| crystal | space group | case | functional | remark | result |
|---|---|---|---|---|---|
| Pd8PtSb2 | C2/m | - | r2SCAN | - | EFG tensor eigenvalue V_zz for Pt -2.68 ×10²¹ V/m²; (V_xx − V_yy)/V_zz at the Pt site 0.81 |
| Be2PN3 | Cmc21 | - | r2SCAN | signs depend on the cell's orientation | ionic contribution to the clamped EO tensor element r42 -0.22 pm/V; ionic contribution to the clamped EO tensor element r23 -0.24 pm/V |
| Tl2CrSnBr6 | P-1 | - | HSE06 | - | max abs(m) in Cr atomic spheres 3.56 μ_B |
| Mg6AuGa5 | Cmmm | Au-197 Mossbauer data | r2SCAN | - | nuclear quadrupole splitting of Au 0.20 mm/s |